First-principles data

Q: What does PBEsol on rescaled r2SCAN geometries give for Ar bound to the Si vacancy in titanium disilicide (TiSi2) [Fddd] (remark: not checked against measurements; the small cell strains the interstitial, raising its energy)?
A: The log10 of the vacancies per host atom needed to trap half of the Ar (100 °C) is -69.7, the log10 of the vacancies per host atom needed to trap half of the Ar (400 °C) is -38.7 and the log10 of the vacancies per host atom needed to trap half of the Ar (800 °C) is -24.3.